DFT results

compound	symmetry	method	result
Ga₃Mo₆N₄	P6̄m2	r2SCAN	formation energy from the elements -0.33 eV/atom
TaNi₄Be	P4/nmm	r2SCAN	formation energy from the elements -0.38 eV/atom
Hf₂SiN₄ (100)	Fd3̄m	PBEsol	surface energy per unit area 1.50 J/m^2
CsSc₄Ir₁₂Be₂Ge₂	I4/mmm	r2SCAN	volume per atom 16.9 A^3/atom